{"formula": "hexagonal LuBeGe", "sg": "P6₃/mmc, No. 194", "xc": "DFT-r2SCAN", "E_form [eV per atom]": -0.7}
{"formula": "B33 TiNi", "sg": "Cmcm, No. 63", "xc": "DFT-r2SCAN", "bulk modulus [GPa]": 168, "measured": "TiNi (B2, Pm-3m): bulk modulus 140 GPa"}